First-principles data

Bi2O3 (bismuth(III) oxide) (Fd-3m) (ion: Cu, by: interstitial, charge: 1, directions: 1) was studied in r2SCAN (on a learned potential's structures, which DFT didn't relax again where its forces were small, with any size correction from that potential's own relaxations) (remark: here with no correction for the supercell's size), where its migration barrier for interstitial Cu⁺ along the easiest path equals 1.46 eV.